Calculated properties

| Compound | Case | Functional | Remark | Out-of-plane electric field in the film (negative if it opposes the polarization) [MV/cm] |
|---|---|---|---|---|
| ferroelectric o-phase (Pca21) Hf0.5Zr0.5O2 (001) layer between two grounded W (110) contacts | 8 cation planes thick, ordered alloy, bcc W strained to fit the film, abrupt single-domain model, polarization counted from cubic fluorite, with Hf in place of all the outermost cations at its top interface, polarized away from the top interface | TASK on r2SCAN+rVV10 geometries | not checked against measurements | 3.4 |